Nb2CoNiSi2 [R-3m] by DFT (PBEsol) -> near-Fermi-level density of states (DOS, window half-width ≈ 0.2 eV) 0.964 states/eV per atom, G_H 56.68 GPa, E_VRH 153.9 GPa, elastic stiffness coefficient c11 257.3 GPa, elastic stiffness coefficient c12 137.6 GPa, elastic stiffness coefficient c13 145.8 GPa
tetragonal NbAlN [No. 129] by DFT (PBEsol) -> near-Fermi-level density of states (DOS, window half-width ≈ 0.2 eV) 0.369 states/eV per atom
tetragonal Ni3Mg [No. 139] by r2SCAN meta-GGA -> near-Fermi-level density of states (DOS, window half-width ≈ 0.2 eV) 0.874 states/eV per atom, average electron speed at the Fermi level 2.495 10⁵ m/s, spin polarization near E_F -66.76 %, maximum local spin moment 0.692 Bohr magnetons
fluorite-type neptunium dihydride, +2.4% biaxial strain in the (001) plane, other dimensions held by TASK (remark: not the ground state) -> near-Fermi-level density of states (DOS, window half-width ≈ 0.2 eV) 1.279 states/eV per atom, average electron speed at the Fermi level 1.507 10⁵ m/s, spin polarization near E_F 82.67 %, maximum local spin moment 4.110 Bohr magnetons
tetragonal Pd4Cd3Al [No. 139] by r2SCAN meta-GGA -> near-Fermi-level density of states (DOS, window half-width ≈ 0.2 eV) 0.363 states/eV per atom
tetragonal FeTlAl [No. 107], on the lattice of FeGeAl by r2SCAN meta-GGA -> near-Fermi-level density of states (DOS, window half-width ≈ 0.2 eV) 0.469 states/eV per atom, average electron speed at the Fermi level 1.328 10⁵ m/s
B11 TiAg by WC -> near-Fermi-level density of states (DOS, window half-width ≈ 0.2 eV) 0.564 states/eV per atom
cubic SrVO3, +0.5% uniaxial strain along [110] by DFT (PBEsol) -> near-Fermi-level density of states (DOS, window half-width ≈ 0.2 eV) 0.318 states/eV per atom, spin polarization near E_F 10.40 %, strain energy 0.224 meV per atom, uniaxial normal stress (compression negative) 1.460 GPa
tetragonal Zr2TiGe2 [No. 127], on the lattice of Zr2TiSi2 by WC -> near-Fermi-level density of states (DOS, window half-width ≈ 0.2 eV) 0.996 states/eV per atom
CaBe2Ge2-type YIr2Si2, +2.4% uniaxial strain along [001], other dimensions held by DFT (PBEsol) -> near-Fermi-level density of states (DOS, window half-width ≈ 0.2 eV) 0.535 states/eV per atom, strain energy 7.936 meV per atom, uniaxial normal stress (compression negative) 6.444 GPa
tetragonal BaMgIn3 [No. 119], -0.75% uniaxial strain along [100] by r2SCAN meta-GGA -> near-Fermi-level density of states (DOS, window half-width ≈ 0.2 eV) 0.304 states/eV per atom
CaCuFeGe2 [I-4m2] by PBEsol+SOC (remark: not the ground state) -> near-Fermi-level density of states (DOS, window half-width ≈ 0.2 eV) 0.694 states/eV per atom, maximum local spin moment 2.009 Bohr magnetons, maximum absolute local orbital moment 0.069 Bohr magnetons
rhombohedral MgMoN2 [No. 166] by r2SCAN meta-GGA -> near-Fermi-level density of states (DOS, window half-width ≈ 0.2 eV) 0.307 states/eV per atom, average electron speed at the Fermi level 4.527 10⁵ m/s, G_H 153.5 GPa, E_VRH 380.9 GPa, elastic stiffness coefficient c11 467.8 GPa, elastic stiffness coefficient c12 112.1 GPa
orthorhombic TiAgCu2 [No. 25] by DFT-LDA -> near-Fermi-level density of states (DOS, window half-width ≈ 0.2 eV) 0.462 states/eV per atom
hexagonal Mn4CdGaC2 [No. 187], on the lattice of Mn4ZnGaC2 by DFT (PBEsol) -> near-Fermi-level density of states (DOS, window half-width ≈ 0.2 eV) 0.579 states/eV per atom, spin polarization near E_F -22.70 %, maximum local spin moment 1.946 Bohr magnetons
tetragonal Nb2Si3C5 [No. 119] by DFT-LDA -> near-Fermi-level density of states (DOS, window half-width ≈ 0.2 eV) 0.269 states/eV per atom